Computed values

one lithium atom on free-standing monolayer 1H-MoSe2 with one molybdenum vacancy
functional: HSE06+rVV10 on r2SCAN+rVV10 geometries
remark: the same calculation in r2SCAN+rVV10 missed its lab check
binding energy at the global-minimum site with respect to the free atom, positive if bound: 4.09 eV
relative energy of the deepest site (zero: adatom on pristine sheet): -2.46 eV

one Au atom on free-standing monolayer 1H-MoSe2 with two neighbouring empty Se columns
functional: r2SCAN+rVV10
remark: this method missed its lab check
binding energy at the global-minimum site with respect to the free atom, positive if bound: 3.37 eV
energy at the top of the pass-through barrier, relative to the atom far from the sheet: -1.03 eV
energy at the most stable site relative to bulk Au: 0.45 eV
energy of the penetration transition state referenced to bulk Au: 2.78 eV
relative energy of the deepest site (zero: adatom on pristine sheet): -2.33 eV
transition-state energy of through-layer migration, adatom on the pristine layer as reference: 0.00 eV

lone hafnium atom on a free-standing one-layer h-BN membrane with a 21.8° pentagon/heptagon tilt grain boundary of the B-B bonded type
functional: rev-vdW-DF2 on r2SCAN+rVV10 geometries
remark: the same calculation in r2SCAN+rVV10 missed its lab check
binding energy at the global-minimum site with respect to the free atom, positive if bound: 1.76 eV
relative energy of the deepest site (zero: adatom on pristine sheet): -0.99 eV

single Ti atom on a pristine 2D InSe sheet, one monolayer thick and freestanding
functional: r2SCAN+rVV10
remark: this method missed its lab check; a lower state that displaces an atom of the sheet isn't counted
binding energy at the global-minimum site with respect to the free atom, positive if bound: 2.59 eV
energy at the most stable site relative to bulk Ti: 2.29 eV

one Na atom on free-standing pristine graphene sheet under 6% biaxial tension
functional: RPBE on r2SCAN+rVV10 geometries
remark: the same calculation in r2SCAN+rVV10 missed its lab check
binding energy at the global-minimum site with respect to the free atom, positive if bound: 1.00 eV
energy at the top of the pass-through barrier, relative to the atom far from the sheet: 9.99 eV

one antimony atom on an unsupported 1T-HfS2 monolayer with two sulfur vacancies, one on each side, at the closest possible distance
functional: RPBE on r2SCAN+rVV10 geometries
remark: the same calculation in r2SCAN+rVV10 missed its lab check; may not be converged
binding energy at the global-minimum site with respect to the free atom, positive if bound: 3.28 eV
energy at the top of the pass-through barrier, relative to the atom far from the sheet: -1.05 eV
relative energy of the deepest site (zero: adatom on pristine sheet): -3.21 eV
transition-state energy of through-layer migration, adatom on the pristine layer as reference: -0.97 eV

Ir in Fm-3m, #225, interstitial nitrogen paired with off-centre substitutional oxygen on the iridium site, supercell: 108 sites, separation: 2.27 Å, shared host neighbors: none, Ir neighbors: 3 for N, 3 for O
functional: r2SCAN meta-GGA
remark: not checked against measurements; may include binding to the vacancy beside O; the interaction reaches far, so further shells and periodic images may matter
binding energy (positive for attraction): 0.783 eV

single Zr atom on freestanding graphene with an alternating N/O-substituted divacancy of 4 rim atoms
functional: rev-vdW-DF2 on r2SCAN+rVV10 geometries
remark: the same calculation in r2SCAN+rVV10 missed its lab check
binding energy at the global-minimum site with respect to the free atom, positive if bound: 7.69 eV
energy at the top of the pass-through barrier, relative to the atom far from the sheet: -4.69 eV
relative energy of the deepest site (zero: adatom on pristine sheet): -5.54 eV
transition-state energy of through-layer migration, adatom on the pristine layer as reference: -2.54 eV

single Mg atom on freestanding graphene with a four-atom vacancy (one C atom and its three neighbours missing)
functional: r2SCAN+rVV10
remark: this method missed its lab check
binding energy at the global-minimum site with respect to the free atom, positive if bound: 1.57 eV
energy at the top of the pass-through barrier, relative to the atom far from the sheet: -1.57 eV
energy at the most stable site relative to bulk Mg: 0.24 eV
energy of the penetration transition state referenced to bulk Mg: 0.24 eV
relative energy of the deepest site (zero: adatom on pristine sheet): -1.43 eV
transition-state energy of through-layer migration, adatom on the pristine layer as reference: -1.43 eV

Cu adatom on free-standing graphene with a H-passivated six-atom pore (one ring missing), one H on each of the 6 rim atoms
functional: r2SCAN+rVV10
remark: this method missed its lab check
binding energy at the global-minimum site with respect to the free atom, positive if bound: 0.89 eV
energy at the most stable site relative to bulk Cu: 3.25 eV
relative energy of the deepest site (zero: adatom on pristine sheet): -0.26 eV

Ag adatom on free-standing single-layer 1H-MoS2 with a 21.8° tilt boundary of 5- and 7-fold rings containing S-S bonds
functional: rev-vdW-DF2 on r2SCAN+rVV10 geometries
remark: the same calculation in r2SCAN+rVV10 missed its lab check
binding energy at the global-minimum site with respect to the free atom, positive if bound: 1.14 eV
relative energy of the deepest site (zero: adatom on pristine sheet): -0.43 eV

single Cd atom on freestanding single-vacancy (SV) graphene, one C atom removed
functional: rev-vdW-DF2 on r2SCAN+rVV10 geometries
remark: the same calculation in r2SCAN+rVV10 missed its lab check
binding energy at the global-minimum site with respect to the free atom, positive if bound: 0.37 eV
energy at the top of the pass-through barrier, relative to the atom far from the sheet: 3.89 eV
relative energy of the deepest site (zero: adatom on pristine sheet): -0.23 eV
transition-state energy of through-layer migration, adatom on the pristine layer as reference: 4.03 eV

one Au atom on free-standing graphene with a divacancy whose 4 rim atoms are replaced by N
functional: r2SCAN+rVV10
remark: this method missed its lab check
binding energy at the global-minimum site with respect to the free atom, positive if bound: 3.64 eV
energy at the most stable site relative to bulk Au: 0.17 eV
relative energy of the deepest site (zero: adatom on pristine sheet): -3.14 eV

one Cr atom on free-standing pristine monolayer 1H-TaS2
functional: r2SCAN+rVV10 on rev-vdW-DF2 geometries
remark: this method missed its lab check; noisy, as this method makes the sheet falsely magnetic
binding energy at the global-minimum site with respect to the free atom, positive if bound: 3.07 eV
energy at the top of the pass-through barrier, relative to the atom far from the sheet: 0.66 eV

single Nb atom on suspended h-BN monolayer with a tetravacancy centred on one N whose 6 edge atoms are substituted by O
functional: HSE06+rVV10 on r2SCAN+rVV10 geometries
remark: the same calculation in r2SCAN+rVV10 missed its lab check
binding energy at the global-minimum site with respect to the free atom, positive if bound: 0.77 eV
relative energy of the deepest site (zero: adatom on pristine sheet): 0.15 eV

Cu in Fm-3m, #225, substitutional F-F pair on Cu sites, 108-site supercell, 5.12 Å apart, on lattice sites 4.37 Å apart, sharing no host neighbours
functional: r2SCAN meta-GGA
remark: this method missed its lab check on indium's pairs in Cu and Ag
binding energy (positive for attraction): 0.026 eV

Hf atom adsorbed on free-standing graphene containing a divacancy with 4 O-for-C substitutions around its edge
functional: RPBE on r2SCAN+rVV10 geometries
remark: the same calculation in r2SCAN+rVV10 missed its lab check; a lower state that displaces an atom of the sheet isn't counted
binding energy at the global-minimum site with respect to the free atom, positive if bound: 4.96 eV
relative energy of the deepest site (zero: adatom on pristine sheet): -4.08 eV

Cu adatom on a free-standing 1T-SnS2 monolayer containing a single top-layer S vacancy
functional: rev-vdW-DF2 on r2SCAN+rVV10 geometries
remark: the same calculation in r2SCAN+rVV10 missed its lab check
binding energy at the global-minimum site with respect to the free atom, positive if bound: 3.63 eV
energy at the top of the pass-through barrier, relative to the atom far from the sheet: -1.68 eV
relative energy of the deepest site (zero: adatom on pristine sheet): -0.77 eV
transition-state energy of through-layer migration, adatom on the pristine layer as reference: 1.17 eV

K adatom on free-standing graphene with a H-passivated six-atom pore (one ring missing), one H on each of the 6 rim atoms
functional: RPBE on r2SCAN+rVV10 geometries
remark: the same calculation in r2SCAN+rVV10 missed its lab check
binding energy at the global-minimum site with respect to the free atom, positive if bound: 0.85 eV
energy at the top of the pass-through barrier, relative to the atom far from the sheet: 0.89 eV
relative energy of the deepest site (zero: adatom on pristine sheet): 0.03 eV
transition-state energy of through-layer migration, adatom on the pristine layer as reference: 1.77 eV

pristine monolayer hexagonal BN (h-BN), free-standing, with a single indium atom on it
functional: rev-vdW-DF2 on r2SCAN+rVV10 geometries
remark: the same calculation in r2SCAN+rVV10 missed its lab check
binding energy at the global-minimum site with respect to the free atom, positive if bound: 0.29 eV
energy at the top of the pass-through barrier, relative to the atom far from the sheet: 8.69 eV

Ni single atom on defective free-standing 1H-WS2 monolayer with a seven-atom vacancy (1 W + its 6 S neighbours)
functional: rev-vdW-DF2 on r2SCAN+rVV10 geometries
remark: the same calculation in r2SCAN+rVV10 missed its lab check; the empty opening is metastable
binding energy at the global-minimum site with respect to the free atom, positive if bound: 5.99 eV
relative energy of the deepest site (zero: adatom on pristine sheet): -2.82 eV

single Co adatom on freestanding graphene with one C vacancy, lattice expanded 2% in both in-plane directions
functional: rev-vdW-DF2 on r2SCAN+rVV10 geometries
remark: the same calculation in r2SCAN+rVV10 missed its lab check
binding energy at the global-minimum site with respect to the free atom, positive if bound: 8.14 eV
energy at the top of the pass-through barrier, relative to the atom far from the sheet: -6.21 eV
relative energy of the deepest site (zero: adatom on pristine sheet): -7.02 eV
transition-state energy of through-layer migration, adatom on the pristine layer as reference: -5.09 eV

Mo single atom on defective free-standing 1H-WS2 monolayer with a seven-atom vacancy (1 W + its 6 S neighbours)
functional: HSE06+rVV10 on r2SCAN+rVV10 geometries
remark: the same calculation in r2SCAN+rVV10 missed its lab check; the empty opening is metastable
binding energy at the global-minimum site with respect to the free atom, positive if bound: 6.45 eV
energy at the top of the pass-through barrier, relative to the atom far from the sheet: -6.16 eV
relative energy of the deepest site (zero: adatom on pristine sheet): -5.65 eV
transition-state energy of through-layer migration, adatom on the pristine layer as reference: -5.37 eV

one O atom on free-standing graphene with a single C vacancy
functional: HSE06-D3(BJ) on r2SCAN+rVV10 geometries
remark: barely checked against measurements
adsorption energy E_ads at the most favourable site (referenced to the free atom, positive means bound): 7.73 eV
energy relative to ½ O2 (at its deepest site): -5.05 eV
energy relative to an adatom on the pristine sheet (at its deepest site): -6.13 eV

Al in Fm-3m, #225, pair of nitrogen interstitials, 108-site cell, pair separation 3.20 Å, no common host neighbours, 4 Al neighbours per N
functional: RPBE on rescaled r2SCAN geometries
remark: not checked against measurements; takes r2SCAN's k-mesh correction, which is too large for this functional; the interaction reaches far, so further shells and periodic images may matter
binding energy (positive for attraction): 0.165 eV

one Pt atom on free-standing monolayer 1H-MoS2 with one S vacancy in the upper face, at 2% biaxial tension
functional: HSE06+rVV10 on r2SCAN+rVV10 geometries
remark: the same calculation in r2SCAN+rVV10 missed its lab check
binding energy at the global-minimum site with respect to the free atom, positive if bound: 5.90 eV
energy at the top of the pass-through barrier, relative to the atom far from the sheet: -1.55 eV
relative energy of the deepest site (zero: adatom on pristine sheet): -2.87 eV
transition-state energy of through-layer migration, adatom on the pristine layer as reference: 1.47 eV

single Fe atom on unsupported monolayer hexagonal BN with a six-atom ring hole passivated by 6 H, one per rim atom
functional: HSE06+rVV10 on r2SCAN+rVV10 geometries
remark: the same calculation in r2SCAN+rVV10 missed its lab check
binding energy at the global-minimum site with respect to the free atom, positive if bound: 0.18 eV
relative energy of the deepest site (zero: adatom on pristine sheet): -0.19 eV

single Sc atom on freestanding pristine monolayer 1H-MoTe2
functional: rev-vdW-DF2 on r2SCAN+rVV10 geometries
remark: the same calculation in r2SCAN+rVV10 missed its lab check
binding energy at the global-minimum site with respect to the free atom, positive if bound: 3.45 eV
energy at the top of the pass-through barrier, relative to the atom far from the sheet: -1.03 eV

Zr single atom + V_S(top) + V_S(bottom), same column, in free-standing 1H-TaS2 monolayer
functional: r2SCAN+rVV10 on rev-vdW-DF2 geometries
remark: this method missed its lab check; noisy, as this method makes the sheet falsely magnetic
binding energy at the global-minimum site with respect to the free atom, positive if bound: 6.93 eV
energy at the top of the pass-through barrier, relative to the atom far from the sheet: -4.26 eV
relative energy of the deepest site (zero: adatom on pristine sheet): -0.14 eV
transition-state energy of through-layer migration, adatom on the pristine layer as reference: 2.53 eV

CuAl2 in I4/mcm, #140, interstitial-interstitial C–N complex, θ-phase structure, supercell of 96 sites, pair separation 4.95 Å, no shared host neighbors, C with 4 Al neighbors, N with 4 Al neighbors
functional: PBEsol on rescaled r2SCAN geometries
remark: not checked against measurements; may not be converged with the k-mesh
binding energy (positive for attraction): 0.004 eV

lone iridium adatom on suspended monolayer 1H-WS2 with one W and three of its coordinating S atoms missing, cut from the upper surface
functional: r2SCAN+rVV10
remark: this method missed its lab check
binding energy at the global-minimum site with respect to the free atom, positive if bound: 8.26 eV
energy at the most stable site relative to bulk Ir: -0.68 eV
relative energy of the deepest site (zero: adatom on pristine sheet): -5.45 eV

one Al atom on freestanding graphene with a single C vacancy surrounded by 3 substitutional N atoms in place of its rim atoms
functional: RPBE on r2SCAN+rVV10 geometries
remark: the same calculation in r2SCAN+rVV10 missed its lab check
binding energy at the global-minimum site with respect to the free atom, positive if bound: 4.78 eV
energy at the top of the pass-through barrier, relative to the atom far from the sheet: -2.71 eV
relative energy of the deepest site (zero: adatom on pristine sheet): -4.13 eV
transition-state energy of through-layer migration, adatom on the pristine layer as reference: -2.06 eV